When orthorhombic CaZr₂TeO₈ (space group Cmmm, no. 65) (-1.5% biaxial strain parallel to (001)) is calculated with DFT (PBEsol), the lowest q = 0 optical phonon frequency ν_opt (minus sign if imaginary) is 68.59 1/cm.

We ran PET-OMAD-S (machine-learned potential) on rhombohedral In₆GaPAs₆ (space group R3m, no. 160) and found that its ΔHf is -0.19 eV/atom.

We ran DFT-LDA on Cd4SnSSe4 (space group R3m) and found that its average volume per atom is 21.8 Å³/atom.

We ran HISS on trigonal Ca₂Au₃ (space group P3̄m1, no. 164) and found that its density of states within about 0.2 eV of the Fermi energy is 0.312 states/eV per atom, its elastic stiffness coefficient c11 is 54.38 GPa, its elastic stiffness coefficient c12 is 43.33 GPa, its elastic stiffness coefficient c13 is 28.31 GPa, its elastic stiffness coefficient c33 is 86.32 GPa and its elastic stiffness coefficient c44 is 1.78 GPa.